At the LDA level, CaZn₅P₄ [P3̄m1, #164] shows an E_f of -0.40 eV atom⁻¹.

According to r2SCAN, BaLaNi₂Sb₂ [P3̄m1, #164] has an E_f of -0.86 eV atom⁻¹.

According to optB88-vdW, Ti5Cr [P-1] (remark: doubtful: it includes the strain energy of another functional's geometry) has an E_f of 0.05 eV atom⁻¹.

According to vdW-DF3-opt2, Pb₂CdSnTe₄ [P4mm, #99] has an E_f of -0.33 eV atom⁻¹.

At the MACE-MPA-0 (machine-learned potential) level, Ir₈PdPt [P4/m, #83] shows an E_f of 0.06 eV atom⁻¹.

According to HSE06, AlB2P2Sb [P3m1] has an E_f of -0.07 eV atom⁻¹.

At the LDA level, Zr₂WIn [P4/mmm, #123] shows an E_f of -0.20 eV atom⁻¹.

At the PET-OMat-S (machine-learned potential) level, Y₄RuCo [I422, #97] shows an E_f of -0.22 eV atom⁻¹.